{"compound": "CsErZnTe3 (cesium erbium zinc telluride)", "space_group": "No. 63", "method": "r2SCAN+rVV10", "largest eigenvalue of κ_lat (r2SCAN, phonon BTE, T = 300 K) [W/m-K]": 1.90}
{"compound": "Ag2GaBS4", "space_group": "I-4", "method": "r²SCAN", "largest eigenvalue of κ_lat (r2SCAN, phonon BTE, T = 300 K) [W/m-K]": 0.99, "Tr(κ_L)/3 of the isotopically pure material at 300 K (BTE, r2SCAN functional) [W/m-K]": 0.92, "four-phonon contribution to the total scattering rate of heat-carrying phonons at 300 K (BTE, r2SCAN) [%]": 28.6, "MFP below which phonons contribute 50% of κ_lat at 300 K (r²SCAN, BTE) [nm]": 6.3, "BTE-calculated LTC along the a axis at 300 K using r2SCAN [W/m-K]": 0.99, "lattice contribution to the thermal conductivity along b at 300 K (Boltzmann transport, r2SCAN meta-GGA) [W/m-K]": 0.99}